First-principles data

Q: What does collision-limit rate theory on PBE0-D3(BJ)//ωB97X-D3(BJ) give for the gas-phase ligand exchange Ni(CH2CHCH2)Cp + Ga(CH3)3 → Ni(CH3)Cp + Ga(CH2CHCH2)(CH3)2 (remark: not checked against measurements; no saddle was found, and the real rate may be far lower; part of the path wasn't followed, so the barrier may be higher; one step's saddle wasn't found in DFT; needs a change of spin, so may be far slower)?
A: The decadic logarithm of an upper limit on the high-pressure rate constant k∞ (cm³ molecule⁻¹ s⁻¹) on the singlet potential energy surface at 100 °C is -21.5, the decadic logarithm of an upper limit on the high-pressure rate constant k∞ (cm³ molecule⁻¹ s⁻¹) on the singlet potential energy surface at 200 °C is -18.4, the decadic logarithm of an upper limit on the high-pressure rate constant k∞ (cm³ molecule⁻¹ s⁻¹) on the singlet potential energy surface at 300 °C is -16.4 and the decadic logarithm of an upper limit on the high-pressure rate constant k∞ (cm³ molecule⁻¹ s⁻¹) on the singlet potential energy surface at 400 °C is -15.0.

Task: estimate the collision-limit rate theory on PBE0-D3(BJ)//ωB97X-D3(BJ) result for the gas-phase ligand exchange via proton transfer YCl3 + (CH3)2NNH2 → Y(CH3N(CH3)NH)Cl2 + HCl (remark: the same calculation in ωB97M-V missed its lab check on rates; no saddle was found, and the real rate may be far lower; the pair may be trapped as a complex).
Answer: log10 of an upper limit on the rate constant (cm³ molecule⁻¹ s⁻¹) at 100 °C in the high-pressure limit -16.4, log10 of an upper limit on the rate constant (cm³ molecule⁻¹ s⁻¹) at 200 °C in the high-pressure limit -15.2, log10 of an upper limit on the rate constant (cm³ molecule⁻¹ s⁻¹) at 300 °C in the high-pressure limit -14.3 and log10 of an upper limit on the rate constant (cm³ molecule⁻¹ s⁻¹) at 400 °C in the high-pressure limit -13.7

Task: estimate the collision theory for hard spheres 5 Å across result for Rh(Me-amd)(CO) + HBr → RhH(Me-amd)Br(CO) (oxidative addition, gas phase) (Me-amd: N,N'-dimethylacetamidinate) (remark: not checked against measurements; no saddle was found, and the real rate may be far lower; may be far slower at low pressure).
Answer: log10 of an upper limit on the rate constant (cm³ molecule⁻¹ s⁻¹) at 100 °C in the high-pressure limit -9.5, log10 of an upper limit on the rate constant (cm³ molecule⁻¹ s⁻¹) at 200 °C in the high-pressure limit -9.5, log10 of an upper limit on the rate constant (cm³ molecule⁻¹ s⁻¹) at 300 °C in the high-pressure limit -9.4 and log10 of an upper limit on the rate constant (cm³ molecule⁻¹ s⁻¹) at 400 °C in the high-pressure limit -9.4

Task: estimate the collision-limit rate theory on ωB97M-V//ωB97X-D3(BJ) result for the gas-phase reaction Ti(NH2)3Br + NH3 → Ti(NH2)4 + HBr (remark: this method missed its lab check on rates; no saddle was found, and the real rate may be far lower).
Answer: log10 of an upper limit on the rate constant (cm³ molecule⁻¹ s⁻¹) at 100 °C in the high-pressure limit -23.2, log10 of an upper limit on the rate constant (cm³ molecule⁻¹ s⁻¹) at 200 °C in the high-pressure limit -20.2, log10 of an upper limit on the rate constant (cm³ molecule⁻¹ s⁻¹) at 300 °C in the high-pressure limit -18.1 and log10 of an upper limit on the rate constant (cm³ molecule⁻¹ s⁻¹) at 400 °C in the high-pressure limit -16.7